interstitial O near the interface of amorphous HfO2 on amorphous InGaZn4O7, 0.1 Å into the amorphous InGaZn4O7 from interface 2, bonded to 2 O at charge +2, bonded to 1 Ga + 1 Hf + 1 Zn at charge -2
functional: HSE06 hybrid DFT
remark: one site in one model; the glass itself may hold the carrier; not converged with the cell's size; this method missed its lab check; includes rebonding
configuration coordinate displacement ΔQ for the 0/-2 transition: 17.6 amu^½ Å